With r2SCAN meta-GGA, we obtain for B on a Si site at the Σ5 (310)[001] symmetric tilt grain boundary of CaF2-type NiSi₂ (solute at the Si site with the most free volume, 1 atom per 0.92 nm²) (remark: not checked against measurements) an energy of the segregated solute minus that of the solute on a substitutional site in bulk NiSi₂ of -0.98 eV.